formula  case  functional  remark  ¹¹⁵In NMR quadrupolar coupling parameter C_Q [MHz]
amorphous InGaZnO4  In atom (bonded to 5 O; to 6 O without the defect; 3.46 Å from the defect) at interstitial H (charge -1; as H on metal; nearest metals Zn at 1.7 Å, Zn at 1.7 Å, Ga at 2.2 Å, In at 2.8 Å and In at 3.0 Å)  HSE06 on r2SCAN geometries  such values missed their lab check, which had only other elements; a learned potential made the glass; usually not the lowest form at this charge  267